crystal; space group; case; functional; remark; result
RhSn₂; I4/mcm, no. 140; Si-for-Rh substitution (Si(Rh)), on 1 of 8 sublattice sites; DFT (r2SCAN); -; "cell length a 6.525 Å; unit-cell edge length c 5.690 Å; average distance from the impurity site to the 10 nearest atoms 2.838 Å; change in average atomic volume 2.479 %"
CuZnP₂O₇; C2, no. 5; N-for-O substitution (N(O)) (site 1 of 4), on 1 of 28 sublattice sites; DFT (r2SCAN); -; "cell length a 6.743 Å; length of lattice vector b 8.197 Å; unit-cell edge length c 4.556 Å; average distance from the impurity site to the 2 nearest atoms 1.608 Å; change in average atomic volume 0.424 %"
SnGe7; C2/m; -; DFT (r2SCAN); -; "cell length a 14.20 Å; length of lattice vector b 8.196 Å; unit-cell edge length c 7.091 Å"
CaMg₅Ga₂; Immm, no. 71; Ge-for-Ga substitution (Ge(Ga)), on 1 of 6 sublattice sites; DFT (r2SCAN); doubtful: the k-mesh, or the interpolation on it, may be too coarse; "cell length a 4.318 Å; length of lattice vector b 8.246 Å; unit-cell edge length c 10.30 Å"
Hf₄C₂AsTe; P6̄m2, no. 187; B-for-C substitution (B(C)), on 1 of 8 sublattice sites; DFT (r2SCAN); -; "cell length a 3.485 Å; unit-cell edge length c 12.77 Å; average distance from the impurity site to the 6 nearest atoms 2.372 Å; change in average atomic volume 0.829 %"
Ag₂O₃; Fdd2, no. 43; Pd-for-Ag substitution (Pd(Ag)), on 1 of 12 sublattice sites; DFT (r2SCAN); -; "cell length a 10.51 Å; length of lattice vector b 12.99 Å; unit-cell edge length c 3.622 Å; average distance from the impurity site to the 4 nearest atoms 1.992 Å; change in average atomic volume -1.169 %"
CoAl₄; I4/mmm, no. 139; -; DFT (r2SCAN); -; "cell length a 2.748 Å; unit-cell edge length c 18.78 Å"
Y₅TiN₆; C2/m, no. 12; -; DFT (r2SCAN); -; "cell length a 5.855 Å; length of lattice vector b 10.14 Å; unit-cell edge length c 5.846 Å"